Lu4ZrAg5 (No. 123), +3.6% shear strain between [001] and [110] by HSE06 → electronic DOS in a window of about ±0.2 eV centered on the Fermi energy 0.607 states/eV per atom, energy relative to the unstrained structure 3.926 meV per atom, shear stress 1.526 GPa